Calculated properties

We ran harmonic transition-state theory on RPBE//rev-vdW-DF2 on the reaction Al(C2H5)2(Cp)* → Al(C2H5)2* + (Cp)* on Al/Co-terminated CoAl(110) (remark: the program warned about an electronic state; no saddle was found on the path) and found that its 200 °C forward rate constant, log10(k/s⁻¹) is 12.1, its 300 °C forward rate constant, log10(k/s⁻¹) is 12.7, its 400 °C forward rate constant, log10(k/s⁻¹) is 13.1, its log₁₀(k_−1/s⁻¹), reverse step, per site with θ = 1 for each reacting adsorbate, T = 300 °C is 11.9 and its log10 γ at 300 °C, γ = reaction probability per gas-surface collision is -0.6. We ran harmonic transition-state theory on optB88-vdW//rev-vdW-DF2 on the reaction HI* → H* + I* on Si-terminated HfSi(210) (axes b < c < a) (remark: the same calculation in rev-vdW-DF2 missed its lab check on barriers; the saddle is mainly another motion than the bond's breaking) and found that its 200 °C forward rate constant, log10(k/s⁻¹) is 12.1, its 300 °C forward rate constant, log10(k/s⁻¹) is 12.3, its 400 °C forward rate constant, log10(k/s⁻¹) is 12.4, its log₁₀(k_−1/s⁻¹), reverse step, per site with θ = 1 for each reacting adsorbate, T = 300 °C is 0.9 and its log10 γ at 300 °C, γ = reaction probability per gas-surface collision is 0.0. We ran harmonic transition-state theory on r2SCAN+rVV10//rev-vdW-DF2 on the splitting of adsorbed PO into oxygen and phosphorus adatoms on the aluminum-terminated (110) face of gamma-phase TiAl (remark: the same calculation in rev-vdW-DF2 missed its lab check on barriers; the slab's lower magnetic state isn't used) and found that its 200 °C forward rate constant, log10(k/s⁻¹) is 12.5, its 300 °C forward rate constant, log10(k/s⁻¹) is 12.6, its 400 °C forward rate constant, log10(k/s⁻¹) is 12.6 and its log₁₀(k_−1/s⁻¹), reverse step, per site with θ = 1 for each reacting adsorbate, T = 300 °C is -6.4. When CH₂CC_ad → CHCC_ad + H_ad on IrSi (011) (Si-terminated, axes b < a < c) is calculated with harmonic transition-state theory on RPBE//rev-vdW-DF2, the 200 °C forward rate constant, log10(k/s⁻¹) is -1.6, the 300 °C forward rate constant, log10(k/s⁻¹) is 1.0, the 400 °C forward rate constant, log10(k/s⁻¹) is 2.8 and the log₁₀(k_−1/s⁻¹), reverse step, per site with θ = 1 for each reacting adsorbate, T = 300 °C is 7.2. We ran harmonic transition-state theory on rev-vdW-DF2 on the reaction PF2* → PF* + F* on Rh(211) (remark: this method missed its lab check on barriers) and found that its 200 °C forward rate constant, log10(k/s⁻¹) is 8.8, its 300 °C forward rate constant, log10(k/s⁻¹) is 9.5, its 400 °C forward rate constant, log10(k/s⁻¹) is 10.0 and its log₁₀(k_−1/s⁻¹), reverse step, per site with θ = 1 for each reacting adsorbate, T = 300 °C is 2.3. We ran harmonic transition-state theory on rev-vdW-DF2 on Ru(cyclo[C(CH₂CH₂)CHCHCHCHCH])(chd)* → Ru(chd)* + cyclo[C(CH₂CH₂)CHCHCHCHCH]* on Ru(101̄5) (chd: 1,3-cyclohexadiene) (remark: this method missed its lab check on barriers; a bond is so stretched that an adsorbate may be little more than its pieces; no saddle, and the path may rise further) and found that its 200 °C forward rate constant, log10(k/s⁻¹) is 12.1, its 300 °C forward rate constant, log10(k/s⁻¹) is 12.2 and its 400 °C forward rate constant, log10(k/s⁻¹) is 12.2. When the reaction MoH2(cyclo[C(CHCH3)CHCHCHCH])(EtCp)* → MoH2(EtCp)* + cyclo[C(CHCH3)CHCHCHCH]* on Mo(110) is calculated with harmonic transition-state theory on r2SCAN+rVV10//rev-vdW-DF2 (remark: the same calculation in rev-vdW-DF2 missed its lab check on barriers), the 200 °C forward rate constant, log10(k/s⁻¹) is 10.2, the 300 °C forward rate constant, log10(k/s⁻¹) is 10.7, the 400 °C forward rate constant, log10(k/s⁻¹) is 11.1 and the log₁₀(k_−1/s⁻¹), reverse step, per site with θ = 1 for each reacting adsorbate, T = 300 °C is 7.3. We ran harmonic transition-state theory on optB88-vdW//rev-vdW-DF2 on bond scission in CH₃CH₂C* yielding CH₃CHC* + H* on hexagonal MoSi₂(101̄1) terminated by Si atoms (remark: the same calculation in rev-vdW-DF2 missed its lab check on barriers) and found that its 200 °C forward rate constant, log10(k/s⁻¹) is 10.2, its 300 °C forward rate constant, log10(k/s⁻¹) is 10.6, its 400 °C forward rate constant, log10(k/s⁻¹) is 10.9 and its log₁₀(k_−1/s⁻¹), reverse step, per site with θ = 1 for each reacting adsorbate, T = 300 °C is 8.2. We ran harmonic transition-state theory on RPBE//rev-vdW-DF2 on the reaction CHNH2* → CHNH* + H* on Si-terminated C54-TiSi2(111) and found that its 200 °C forward rate constant, log10(k/s⁻¹) is 2.5, its 300 °C forward rate constant, log10(k/s⁻¹) is 4.3, its 400 °C forward rate constant, log10(k/s⁻¹) is 5.5 and its log₁₀(k_−1/s⁻¹), reverse step, per site with θ = 1 for each reacting adsorbate, T = 300 °C is 0.5. When the reaction cyclo[CH2CH2CHCHCH]* → CpH* + H* on Mo/N-terminated β-Mo2N(001) is calculated with harmonic transition-state theory on RPBE//rev-vdW-DF2, the 200 °C forward rate constant, log10(k/s⁻¹) is 10.1, the 300 °C forward rate constant, log10(k/s⁻¹) is 10.7, the 400 °C forward rate constant, log10(k/s⁻¹) is 11.1 and the log₁₀(k_−1/s⁻¹), reverse step, per site with θ = 1 for each reacting adsorbate, T = 300 °C is 6.5. When the step in which adsorbed CH₂C(O)CHO and adsorbed O react to give adsorbed CH₂C(O)CO and adsorbed OH on Cu(111) is calculated with harmonic transition-state theory on RPBE//rev-vdW-DF2, the log10 of the forward reaction rate per site in s⁻¹ at unit coverages and 200 °C is 1.9, the log10 of the forward reaction rate per site in s⁻¹ at unit coverages and 300 °C is 4.0, the log10 of the forward reaction rate per site in s⁻¹ at unit coverages and 400 °C is 5.4 and the log₁₀(k_−1/s⁻¹), reverse step, per site with θ = 1 for each reacting adsorbate, T = 300 °C is 3.4. We ran harmonic transition-state theory on optB88-vdW//rev-vdW-DF2 on CH₃NH₂* → CH₂NH₂* + H* on the Al-terminated Al₃Ti(110) surface (remark: the same calculation in rev-vdW-DF2 missed its lab check on barriers) and found that its 200 °C forward rate constant, log10(k/s⁻¹) is -4.2, its 300 °C forward rate constant, log10(k/s⁻¹) is -1.3, its 400 °C forward rate constant, log10(k/s⁻¹) is 0.7 and its log10 γ at 300 °C, γ = reaction probability per gas-surface collision is -9.2. We ran harmonic transition-state theory on r2SCAN+rVV10//rev-vdW-DF2 on the reaction Ti(CH3CH(CH3)O)(NH3)* → Ti(CH3CH(CH3)O)(NH2)* + H* on N/Ti-terminated TiN(100) (remark: the same calculation in rev-vdW-DF2 missed its lab check on barriers; the barrier may be too low, as DFT didn't follow the whole path) and found that its 200 °C forward rate constant, log10(k/s⁻¹) is 10.0, its 300 °C forward rate constant, log10(k/s⁻¹) is 10.5, its 400 °C forward rate constant, log10(k/s⁻¹) is 10.8 and its log₁₀(k_−1/s⁻¹), reverse step, per site with θ = 1 for each reacting adsorbate, T = 300 °C is 0.1. When the surface reaction SiH₃Cl(ads) → SiH₃(ads) + Cl(ads) on Ni/Si-terminated NiSi(111) with 2.6 Si adatoms per nm² (simulation cell of 1.16 nm² in the surface plane) is calculated with harmonic transition-state theory on optB88-vdW//rev-vdW-DF2 (remark: the same calculation in rev-vdW-DF2 missed its lab check on clean surfaces' barriers; the path may rise further; only an estimate, as no saddle converged), the 200 °C forward rate constant, log10(k/s⁻¹) is 5.1, the 300 °C forward rate constant, log10(k/s⁻¹) is 6.2, the 400 °C forward rate constant, log10(k/s⁻¹) is 6.9, the log₁₀(k_−1/s⁻¹), reverse step, per site with θ = 1 for each reacting adsorbate, T = 300 °C is 0.0 and the log10 γ at 300 °C, γ = reaction probability per gas-surface collision is -5.5. When *CoCl₂ → *CoCl + *Cl over Co(0001) is calculated with harmonic transition-state theory on RPBE//rev-vdW-DF2 (remark: it probably has a faster way to split), the 200 °C forward rate constant, log10(k/s⁻¹) is 9.6, the 300 °C forward rate constant, log10(k/s⁻¹) is 10.1, the 400 °C forward rate constant, log10(k/s⁻¹) is 10.5, the log₁₀(k_−1/s⁻¹), reverse step, per site with θ = 1 for each reacting adsorbate, T = 300 °C is 8.3 and the log10 γ at 300 °C, γ = reaction probability per gas-surface collision is 0.0. We ran harmonic transition-state theory on RPBE//rev-vdW-DF2 on COH(ads) → CO(ads) + H(ads) on IrAl(110) with mixed Al/Ir termination (remark: the saddle is mainly another motion than the bond's breaking) and found that its 200 °C forward rate constant, log10(k/s⁻¹) is 5.0, its 300 °C forward rate constant, log10(k/s⁻¹) is 6.4, its 400 °C forward rate constant, log10(k/s⁻¹) is 7.5 and its log₁₀(k_−1/s⁻¹), reverse step, per site with θ = 1 for each reacting adsorbate, T = 300 °C is -9.4. We ran harmonic transition-state theory on optB88-vdW//rev-vdW-DF2 on SiCl₃F* → SiCl₃* + F* on the Si-terminated CoSi₂(111) surface (remark: the same calculation in rev-vdW-DF2 missed its lab check on barriers) and found that its 200 °C forward rate constant, log10(k/s⁻¹) is -1.3, its 300 °C forward rate constant, log10(k/s⁻¹) is 1.0, its 400 °C forward rate constant, log10(k/s⁻¹) is 2.7, its log₁₀(k_−1/s⁻¹), reverse step, per site with θ = 1 for each reacting adsorbate, T = 300 °C is -2.7 and its log10 γ at 300 °C, γ = reaction probability per gas-surface collision is -11.1. When the reaction PO* → O* + P* on Al-terminated RuAl(100) is calculated with harmonic transition-state theory on rev-vdW-DF2 (remark: this method missed its lab check on barriers), the 200 °C forward rate constant, log10(k/s⁻¹) is 8.6, the 300 °C forward rate constant, log10(k/s⁻¹) is 9.4, the 400 °C forward rate constant, log10(k/s⁻¹) is 9.9 and the log₁₀(k_−1/s⁻¹), reverse step, per site with θ = 1 for each reacting adsorbate, T = 300 °C is 1.7. We ran harmonic transition-state theory on optB88-vdW//rev-vdW-DF2 on SiF₂I₂_ad → SiF₂I_ad + I_ad on PtSi (011) (Si-terminated, axes b < a < c) (remark: the same calculation in rev-vdW-DF2 missed its lab check on barriers; the barrier may be too low, as DFT didn't follow the whole path) and found that its 200 °C forward rate constant, log10(k/s⁻¹) is 10.6, its 300 °C forward rate constant, log10(k/s⁻¹) is 11.0, its 400 °C forward rate constant, log10(k/s⁻¹) is 11.4, its log₁₀(k_−1/s⁻¹), reverse step, per site with θ = 1 for each reacting adsorbate, T = 300 °C is -1.9 and its log10 γ at 300 °C, γ = reaction probability per gas-surface collision is -1.1. We ran harmonic transition-state theory on r2SCAN+rVV10//rev-vdW-DF2 on the reaction CH2CCH2* + O* → CH2CCH* + OH* on Ir(211) (remark: the same calculation in rev-vdW-DF2 missed its lab check on barriers) and found that its log10 of the forward reaction rate per site in s⁻¹ at unit coverages and 200 °C is -4.6, its log10 of the forward reaction rate per site in s⁻¹ at unit coverages and 300 °C is -1.4, its log10 of the forward reaction rate per site in s⁻¹ at unit coverages and 400 °C is 0.9 and its log₁₀(k_−1/s⁻¹), reverse step, per site with θ = 1 for each reacting adsorbate, T = 300 °C is -4.7. We ran harmonic transition-state theory on RPBE//rev-vdW-DF2 on the reaction Ta(CH3)2Cl2* → Ta(CH3)Cl2* + CH3* on Si-terminated TaSi2(10-12) (remark: the surface itself rearranges; the saddle has no imaginary mode on a rigid slab; the saddle is mainly another motion than the bond's breaking) and found that its 200 °C forward rate constant, log10(k/s⁻¹) is 8.9, its 300 °C forward rate constant, log10(k/s⁻¹) is 9.5, its 400 °C forward rate constant, log10(k/s⁻¹) is 10.0 and its log₁₀(k_−1/s⁻¹), reverse step, per site with θ = 1 for each reacting adsorbate, T = 300 °C is -1.9. When the reaction CH3C(CH2)NH2* → CH3C(CH)NH2* + H* on Al/Ni-terminated NiAl(110) is calculated with harmonic transition-state theory on RPBE//rev-vdW-DF2, the 200 °C forward rate constant, log10(k/s⁻¹) is 0.5, the 300 °C forward rate constant, log10(k/s⁻¹) is 2.3, the 400 °C forward rate constant, log10(k/s⁻¹) is 3.6, the log₁₀(k_−1/s⁻¹), reverse step, per site with θ = 1 for each reacting adsorbate, T = 300 °C is 7.4 and the log10 γ at 300 °C, γ = reaction probability per gas-surface collision is -13.9. When the reaction SiH3I* → SiH2I* + H* on Si-terminated tetragonal WSi2(112) is calculated with harmonic transition-state theory on r2SCAN+rVV10//rev-vdW-DF2 (remark: the same calculation in rev-vdW-DF2 missed its lab check on barriers; DFT didn't follow the whole path), the 200 °C forward rate constant, log10(k/s⁻¹) is 9.2, the 300 °C forward rate constant, log10(k/s⁻¹) is 9.7, the 400 °C forward rate constant, log10(k/s⁻¹) is 10.1, the log₁₀(k_−1/s⁻¹), reverse step, per site with θ = 1 for each reacting adsorbate, T = 300 °C is -1.2 and the log10 γ at 300 °C, γ = reaction probability per gas-surface collision is -1.6. We ran harmonic transition-state theory on RPBE//rev-vdW-DF2 on the reaction W(CH3)3* → W(CH3)2* + CH3* on W(110) and found that its 200 °C forward rate constant, log10(k/s⁻¹) is 10.4, its 300 °C forward rate constant, log10(k/s⁻¹) is 10.8, its 400 °C forward rate constant, log10(k/s⁻¹) is 11.1 and its log₁₀(k_−1/s⁻¹), reverse step, per site with θ = 1 for each reacting adsorbate, T = 300 °C is 4.5.